Calculated properties

## Ba2CuTcO5 (Pmmm)
r2SCAN+rVV10 results
magnetization M: 0.00 μ_B/atom

## CaZrTeO$_{6}$ (P312)
r²SCAN results
magnetization M: 0.00 μ_B/atom

## 12R-Cs2NaFeF6 (R-3m)
PBE results
magnetization M: 0.00 μ_B/atom

## Rb3BiO4 (P2/c)
PBE results
magnetization M: 0.00 μ_B/atom

## β-titanium tribromide (P6$_{3}$/mcm)
r2SCAN+U+rVV10 results
magnetization M: 0.00 μ_B/atom

## CoVO(PO$_{4}$) (C2/c)
r²SCAN results
magnetization M: 0.12 μ_B/atom

## La2SnO2S3 (C2/m)
PBE results
magnetization M: 0.00 μ_B/atom

## Y$_{2}$ScGe$_{2}$ (Immm)
r²SCAN results
magnetization M: 0.00 μ_B/atom

## Be(BH$_{4}$)H (I2$_{1}$2$_{1}$2$_{1}$)
PBE results
magnetization M: 0.00 μ_B/atom

## NaMnTe$_{2}$ (P312)
r²SCAN results
magnetization M: 1.00 μ_B/atom

## Na$_{3}$FeO$_{3}$ (P-1)
r²SCAN results
magnetization M: 0.00 μ_B/atom

## LaNi2Ge2 (I4/mmm)
PBE results
magnetization M: 0.00 μ_B/atom